VInSbF6 [P3] was studied in PBEsol+DMFT, where its largest screened d-shell local moment in the paramagnetic phase equals 2.971 μ_B and its max. instantaneous d moment equals 3.005 μ_B. Within DFT (r2SCAN), CuZnAs(110) surface [No. 216] (4.1 Å film) is found to have an E_vac − E_CBM of 3.46 eV.